Task: estimate the r2SCAN result for boron on the carbon site (next to 6 Ta) in TiTa3C4 (Pm-3m, #221) (1 out of 16).
Answer: ΔE_sub 0.2 eV

Q: What does WC give for titanium on the niobium site in NbTaHfC3 (P3m1, #156) (1 out of 4) (remark: doubtful: it includes the strain energy of another functional's geometry)?
A: The ΔE_sub is -0.8 eV.

Task: estimate the PBE result for Zn substituting for Al in HfTaAlC (P-3m1) (1 in 8).
Answer: ΔE_sub 0.6 eV

Task: estimate the PET-OMat-S (machine-learned potential) result for Ag substituting for Li in LiHg3 (P63/mmc) (1 in 6).
Answer: ΔE_sub 1.2 eV

Task: estimate the MACE-MPA-0 (machine-learned potential) result for Ga substituting for Zn in Hg3Zn3Se3Te2S (P31m) (1 in 9).
Answer: ΔE_sub 0.4 eV

Q: What does PET-OMat-S (machine-learned potential) give for silicon on the aluminum site in AlGaIn2As4 (I-4, #82) (1 out of 4)?
A: The ΔE_sub is 1.1 eV.

Task: estimate the SevenNet-0 (machine-learned potential) result for phosphorus on the arsenic site in TaAs (I4_1md, #109) (1 out of 18).
Answer: ΔE_sub -0.8 eV

Q: What does PBE give for sodium on the lithium site in Ti2LiO4 (I4_1/amd, #141) (1 out of 4)?
A: The ΔE_sub is 0.9 eV.